DFT results

| Compound | Symmetry | Case | Method | Remark | Result |
|---|---|---|---|---|---|
| B1 magnesium oxide | - | Sc–Sc defect pair (Sc_Mg–Sc_Mg), charge 0, spin 1, about D2h symmetry, nucleus: O with 5 Mg at 2.06 to 2.13 Å and 1 Sc at 2.17 Å, 2.17 Å from the atom with the most spin, mean of 4 alike | DD-PBE0 on HSE06 geometries | - | isotropic hyperfine parameter a for ¹⁷O -2.88 MHz; axial component of the ¹⁷O hyperfine tensor, (A∥ − A_iso)/2 -1.51 MHz; e²qQ/h for ¹⁷O -0.66 MHz; local spin population from Voronoi analysis 0.032 electrons |
| hafnium oxide (HfO₂) | No. 29 | N–Ta defect pair (N_O–Ta_Hf), charge +1, spin 1/2, on the O site with 3 Hf at a mean 2.10 Å, about C1 symmetry, nucleus: O with 3 Hf at 2.03 to 2.16 Å, 2.68 Å from the atom with the most spin | DD-PBE0 on HSE06 geometries | the electron may be partly the host's own | isotropic hyperfine parameter a for ¹⁷O -11.5 MHz; axial component of the ¹⁷O hyperfine tensor, (A∥ − A_iso)/2 -6.56 MHz; e²qQ/h for ¹⁷O 1.85 MHz; local spin population from Voronoi analysis 0.038 electrons |
| theta-alumina | No. 12 | Mg–N defect pair (Mg_Al–N_O), charge +1, spin 1/2, on the O site with 3 Al at a mean 1.83 Å and the Al site with 6 O at a mean 1.93 Å, about C1 symmetry, nucleus: O with 3 Al at 1.78 to 2.02 Å and 1 Mg at 2.02 Å, 3.08 Å from the atom with the most spin | DD-PBE0 on HSE06 geometries | - | isotropic hyperfine parameter a for ¹⁷O -2.92 MHz; axial component of the ¹⁷O hyperfine tensor, (A∥ − A_iso)/2 -1.83 MHz; e²qQ/h for ¹⁷O 2.43 MHz; local spin population from Voronoi analysis 0.009 electrons |
| monoclinic ZrO2 | P21/c | Ca on Zr's site next to Cl on O's site, charge -2, spin 1/2, on the O site with 3 Zr at a mean 2.09 Å, about C1 symmetry, nucleus: O with 4 Zr at 2.13 to 2.23 Å, 2.16 Å from the atom with the most spin | DD-PBE0 on HSE06 geometries | - | isotropic hyperfine parameter a for ¹⁷O 0.27 MHz; axial component of the ¹⁷O hyperfine tensor, (A∥ − A_iso)/2 -2.78 MHz; e²qQ/h for ¹⁷O -1.00 MHz; local spin population from Voronoi analysis 0.038 electrons |
| cubic yttrium oxide | - | Al–Al defect pair (Al_Y–Al_Y), charge -1, spin 1/2, on the Y site with 6 O at a mean 2.28 Å and the Y site with 6 O at a mean 2.28 Å, about C1 symmetry, nucleus: O with 1 Al at 1.86 Å and 3 Y at 2.37 to 2.40 Å, 2.4 Å from the atom with the most spin | r2SCAN on HSE06 geometries | in a test radical the isotropic part was over 25% off the all-electron value | isotropic hyperfine parameter a for ¹⁷O -21.3 MHz; axial component of the ¹⁷O hyperfine tensor, (A∥ − A_iso)/2 -2.48 MHz |
| wurtzite zinc oxide | - | Cu–Li defect pair (Cu_Zn–Liᵢ), charge +1, spin 1/2, about C1 symmetry, nucleus: O with 4 Zn at 1.96 to 1.98 Å, 4.87 Å from the atom with the most spin | PBEsol on HSE06 geometries | - | isotropic hyperfine parameter a for ¹⁷O -1.37 MHz; axial component of the ¹⁷O hyperfine tensor, (A∥ − A_iso)/2 -1.96 MHz; e²qQ/h for ¹⁷O -0.53 MHz; local spin population from Voronoi analysis 0.011 electrons |
| β-Ga2O3 | C2/m | Li on Ga's site next to a vacancy of O, charge +2, spin 1, on the Ga site with 4 O at a mean 1.84 Å and the O site with 3 Ga at a mean 1.91 Å, about Cs symmetry, nucleus: O with 3 Ga at 1.86 to 2.02 Å, 2.5 Å from the atom with the most spin, mean of 2 alike | DD-PBE0 on HSE06 geometries | - | isotropic hyperfine parameter a for ¹⁷O -18.7 MHz; axial component of the ¹⁷O hyperfine tensor, (A∥ − A_iso)/2 -13.0 MHz; e²qQ/h for ¹⁷O 2.87 MHz; local spin population from Voronoi analysis 0.147 electrons |
| rutile GeO2 | P42/mnm | vacancy of O next to a vacancy of O, charge +1, spin 1/2, about C2h symmetry, nucleus: O with 3 Ge at 1.85 to 1.95 Å, 3.14 Å from the atom with the most spin, mean of 4 alike | PBEsol on HSE06 geometries | - | isotropic hyperfine parameter a for ¹⁷O -12.7 MHz; axial component of the ¹⁷O hyperfine tensor, (A∥ − A_iso)/2 -1.83 MHz; e²qQ/h for ¹⁷O 7.08 MHz; local spin population from Voronoi analysis 0.016 electrons |
| ordered Hf₀.₅Zr₀.₅O₂ | No. 7 | Sc–H defect pair (Sc_Hf–Hᵢ), polar orthorhombic phase, Hf and Zr in alternate (001) planes, charge +1, spin 1/2, about C1 symmetry, nucleus: O with 1 Hf at 2.03 Å, 1 Sc at 2.11 Å and 1 Zr at 2.16 Å, 2.65 Å from the atom with the most spin | PBEsol on HSE06 geometries | - | isotropic hyperfine parameter a for ¹⁷O -7.34 MHz; axial component of the ¹⁷O hyperfine tensor, (A∥ − A_iso)/2 -17.4 MHz; local spin population from Voronoi analysis 0.112 electrons |
| IGZO (InGaZnO₄) | No. 10 | W-on-In substitution, Ga and Zn ordered in rows, charge +2, spin 1/2, on the In site with 6 O at a mean 2.19 Å, about Ci symmetry, nucleus: O with 1 Ga at 1.97 Å and 3 In at 2.17 to 2.27 Å, 3.95 Å from the atom with the most spin, mean of 2 alike | DD-PBE0 on HSE06 geometries | sensitive to the k-mesh | isotropic hyperfine parameter a for ¹⁷O -6.40 MHz; axial component of the ¹⁷O hyperfine tensor, (A∥ − A_iso)/2 -1.12 MHz; e²qQ/h for ¹⁷O -1.64 MHz; local spin population from Voronoi analysis 0.006 electrons |
| hafnium silicate (HfSiO₄) | No. 141 | Si–vacancy defect pair (Si_Hf–Va_O), charge +1, spin 1/2, about Cs symmetry, nucleus: O with 1 Si at 1.62 Å and 2 Hf at 2.12 to 2.28 Å, 1.62 Å from the atom with the most spin, mean of 2 alike | r2SCAN on HSE06 geometries | this charge is never the stable one; in a test radical the isotropic part was over 25% off the all-electron value | isotropic hyperfine parameter a for ¹⁷O -36.3 MHz; axial component of the ¹⁷O hyperfine tensor, (A∥ − A_iso)/2 -9.60 MHz |
| bixbyite indium oxide | - | Ga–N defect pair (Ga_In–N_O), charge +2, spin 1/2, on the In site with 6 O at a mean 2.19 Å, about C1 symmetry, nucleus: O with 1 N at 1.36 Å and 2 In at 2.26 to 2.34 Å, 1.36 Å from the atom with the most spin | PBEsol on HSE06 geometries | - | isotropic hyperfine parameter a for ¹⁷O -10.8 MHz; axial component of the ¹⁷O hyperfine tensor, (A∥ − A_iso)/2 -38.5 MHz; e²qQ/h for ¹⁷O -10.4 MHz; local spin population from Voronoi analysis 0.229 electrons |
| rutile TiO2 | P42/mnm | F on O's site next to F on O's site, charge +1, spin 1/2, about C1 symmetry, nucleus: O with 3 Ti at 1.90 to 2.03 Å, 2.03 Å from the atom with the most spin | r2SCAN on HSE06 geometries | this charge is never the stable one; in a test radical the isotropic part was over 25% off the all-electron value | isotropic hyperfine parameter a for ¹⁷O 3.55 MHz; axial component of the ¹⁷O hyperfine tensor, (A∥ − A_iso)/2 -1.47 MHz |